Calculated properties

At the r²SCAN+U+rVV10 level, cobalt manganite (Cm) shows a mass per unit volume of 5.16 g/cm³ and a signed distance to the hull of all other phases (positive above) of 27 meV atom⁻¹.
According to HSE, PtSi₄P₂ (C2/m) has a mass per unit volume of 5.07 g/cm³.
At the r²SCAN level, ScMgCu (P6̄2m) (spin polarisation off) shows a mass per unit volume of 3.95 g/cm³, a cohesive energy per atom of 3.36 eV atom⁻¹ and a density of states at the Fermi level of 0.835 per eV per atom.
At the r²SCAN level, Pb2FeSbO6 (C2) shows a mass per unit volume of 8.15 g/cm³, a cohesive energy per atom of 4.36 eV atom⁻¹ and a density of states at the Fermi level of 0.11 per eV per atom.
According to r²SCAN, Mn₈PdAu (P4/mmm) has a mass per unit volume of 8.15 g/cm³, a signed distance to the hull of all other phases (positive above) of 18 meV atom⁻¹, a cohesive energy per atom of 3.53 eV atom⁻¹ and a density of states at the Fermi level of 0.48 per eV per atom.
At the r²SCAN+D3 level, Ca(OH)₂·H₂O (Pm) shows a mass per unit volume of 2.25 g/cm³ and a signed distance to the hull of all other phases (positive above) of 26 meV atom⁻¹.
According to r²SCAN+rVV10, Re3Cl13 (P1) has a mass per unit volume of 4.36 g/cm³ and a cohesive energy per atom of 3.39 eV atom⁻¹.
At the r²SCAN level, apatite-type Pb₃Bi₂Ge₃O₁₂ shows a mass per unit volume of 7.68 g/cm³, a signed distance to the hull of all other phases (positive above) of 20 meV atom⁻¹ and a cohesive energy per atom of 4.48 eV atom⁻¹.
At the r²SCAN+rVV10 level, Cs2ScAlS4 (I-4) shows a mass per unit volume of 3.16 g/cm³ and a cohesive energy per atom of 4.40 eV atom⁻¹.
At the r²SCAN level, Mn₂FePd₅As (I4̄m2) shows a mass per unit volume of 9.34 g/cm³, a signed distance to the hull of all other phases (positive above) of 93 meV atom⁻¹, a cohesive energy per atom of 4.16 eV atom⁻¹ and a density of states at the Fermi level of 0.47 per eV per atom.
At the r²SCAN+rVV10 level, TlBiSe2 (P-3m1) shows a mass per unit volume of 7.82 g/cm³ and a cohesive energy per atom of 2.99 eV atom⁻¹.
According to r²SCAN, CsNiMnF6 (Imma) has a mass per unit volume of 4.34 g/cm³, a signed distance to the hull of all other phases (positive above) of 6 meV atom⁻¹ and a cohesive energy per atom of 4.29 eV atom⁻¹.